- BeZn2S2Se in P3m1: PET-MAD-S 1.6 (machine-learned potential) bulk modulus B_0 75 GPa
- Al2Pd3Zn in P4/mmm: DFT-PBEsol bulk modulus B_0 168 GPa